First-principles data

We ran r2SCAN meta-GGA on PtYGe (Pnma) and found that its imaginary part of the dielectric constant due to interband transitions at 0.5 eV is 27, its imaginary part of the dielectric constant due to interband transitions at 0.75 eV is 24, its imaginary part of the dielectric constant due to interband transitions at 1 eV is 20, its imaginary part of the dielectric constant due to interband transitions at 1.25 eV is 16, its imaginary part of the dielectric constant due to interband transitions at 1.5 eV is 18 and its imaginary part of the dielectric constant due to interband transitions at 2 eV is 14. When MgBeSi2P4 (I-4) is calculated with r2SCAN meta-GGA, the mean atoms-in-molecules (AIM) charge on Mg is 1.61 e, the mean atoms-in-molecules (AIM) charge on Be is 1.61 e, the mean atoms-in-molecules (AIM) charge on Si is 2.10 e and the mean atoms-in-molecules (AIM) charge on P is -1.85 e. When Mn6NiRh5 (Immm) is calculated with r2SCAN meta-GGA, the ΔH<sub>f</sub> is -0.41 eV atom⁻¹. We ran r2SCAN+rVV10 on RbDy2Ag3Te5 (Cmcm) and found that its m<sub>h</sub>* along a is 0.17 mₑ, its m*<sub>h</sub>,∥c is 0.58 mₑ and its hole effective mass along the b axis is 1.6 mₑ. We ran GW (G0W0@r2SCAN) on ZnGeN2 (I-42d) and found that its theoretical energy gap is 3.22 eV. As measured, ZnGeN2 (Pna21) has a band gap of 3.3 eV (approximate value). When AlPbCsSe<sub>3</sub> (Cmcm) is calculated with r2SCAN+rVV10, the per-atom electron population of the occupied Cs(5p) states is 6.0, the barycentre of the filled part of the Cs 5p band referenced to the valence band edge E<sub>v</sub> is -8.66 eV, the per-atom electron population of the occupied Pb(6s) states is 2.0, the barycentre of the filled part of the Pb 6s band referenced to the valence band edge E<sub>v</sub> is -6.98 eV, the per-atom electron population of the occupied Pb(6p) states is 1.6 and the per-atom electron population of the occupied Al(3p) states is 1.7. We ran r2SCAN+rVV10 on ZnC (P-3m1) and found that its imaginary part of the dielectric constant due to interband transitions at 3 eV is 14 and its imaginary part of the dielectric constant due to interband transitions at 5 eV is 7.8. When OsYRb<sub>2</sub>O<sub>6</sub> (Fm-3m) is calculated with r2SCAN meta-GGA, the mean atoms-in-molecules (AIM) charge on Rb is 0.84 e, the mean atoms-in-molecules (AIM) charge on Y is 2.24 e, the mean atoms-in-molecules (AIM) charge on Os is 2.79 e and the mean atoms-in-molecules (AIM) charge on O is -1.12 e. We ran r2SCAN + spin-orbit coupling on CuYS<sub>2</sub> (P3m1) and found that its hole-band spin splitting is 0.00 meV, its conduction-band spin splitting is 0.00 meV and its spin-splitting coefficient α for conduction electrons is 0.06 eV Å. We ran r2SCAN meta-GGA on Ni6GaGe (P4/mmm) and found that its net magnetic moment μ is 0.16 μ_B/atom. We ran r2SCAN meta-GGA on Rh<sub>3</sub>Mn<sub>2</sub>Mg (P4/mmm) and found that its distance between the nearest manganese and rhodium atoms is 2.61 Å and its distance between the nearest magnesium and rhodium atoms is 2.68 Å. We ran r2SCAN meta-GGA on FeScC<sub>2</sub> (P4/nmm) and found that its logarithmic volume derivative of the magnetic moment is 1.45 and its incompressibility K is 177 GPa. When AuPdFe (I4mm) is calculated with r2SCAN meta-GGA, the mean atoms-in-molecules (AIM) charge on Fe is 0.71 e, the mean atoms-in-molecules (AIM) charge on Pd is -0.31 e and the mean atoms-in-molecules (AIM) charge on Au is -0.39 e. When NpK<sub>2</sub>CsO<sub>4</sub> (C2/m) is calculated with r2SCAN+U, the electric field gradient (EFG) V<sub>zz</sub> at cesium nuclei is -28.4 ×10²¹ V/m², the quadrupole asymmetry parameter for cesium is 0.30, the Cs quadrupolar coupling constant C<sub>Q</sub> (absolute value) is 2.36 MHz, the highest pure quadrupole resonance frequency of cesium is 0.500 MHz, the electric field gradient (EFG) V<sub>zz</sub> at potassium nuclei is 3.86 ×10²¹ V/m² and the quadrupole asymmetry parameter for potassium is 0.73. When MnPt5Sb (P4/mmm) is calculated with r2SCAN meta-GGA, the bulk modulus is 196 GPa. When ThCeCa<sub>2</sub>As<sub>4</sub> (P2/m) is calculated with r2SCAN+rVV10, the theoretical minimum vertical band gap in the presence of SOC is 0.60 eV. We ran r2SCAN+U on NaMn3(HPO4)2(PO4) (C2/c) and found that its largest local spin moment inside an integration sphere is 4.31 μB and its altermagnetic stabilisation energy, min E<sub>other</sub> − min E<sub>AM</sub> is -3.3 meV per magnetic atom. We ran r2SCAN meta-GGA on NbV3W2 (Cmmm) and found that its Nb 4d projected DOS at the Fermi level (states/eV per Nb atom) is 0.93, its V 3d projected DOS at the Fermi level (states/eV per V atom) is 1.28 and its W 5d projected DOS at the Fermi level (states/eV per W atom) is 0.73. We ran r2SCAN meta-GGA on Ti<sub>10</sub>Ge<sub>7</sub> (P-31m) and found that its distance between the nearest titanium and germanium atoms is 2.47 Å and its minimum Ti–Ti interatomic distance is 2.66 Å. We ran r2SCAN+rVV10 on orthorhombic GeTe and found that its E(VB) − E(VB−1) is 0.00 eV. We ran r2SCAN+U on RuCoCsF<sub>6</sub> (P-1) and found that its net magnetic moment μ is 0.22 μ_B/atom. We ran r2SCAN meta-GGA on HfMnGe (P-62m) and found that its bulk modulus is 124 GPa. We ran r2SCAN meta-GGA on Zr2Co (Immm) and found that its real part ε<sub>1</sub> of the complex permittivity for 633 nm light is 2.5 and its imaginary relative permittivity (2nk) at 633 nm is 26. We ran r2SCAN meta-GGA on ScMnP (Pnma) and found that its free-carrier plasma frequency is 1.58 eV, its root mean square (RMS) electron velocity on the Fermi surface is 2.43 ×10⁵ m/s, its product of resistivity and mean free path is 53.9 ×10⁻¹⁶ Ω m², its ω<sub>p</sub>,min is 1.27 eV, its ω<sub>p</sub>,max is 1.76 eV and its best-axis ρλ is 46.7 ×10⁻¹⁶ Ω m².